DFT results

F on O's site in amorphous In-Ga-Zn oxide (In:Ga:Zn = 3:1:2), mean over 4 sites with 3 In around the defect's anion, Fermi level at the conduction band minimum, against ½F2 and ½O2
functional: HSE06 hybrid DFT
remark: a learned potential made the glass; not checked against measurements; some sites trap no further electrons
formation energy (charge +1): -1.06 eV

gaseous CFClBr, name: bromochlorofluoromethyl radical
functional: ωB97M-V//ωB97X-D3(BJ)
adiabatic ionization energy: 8.01 eV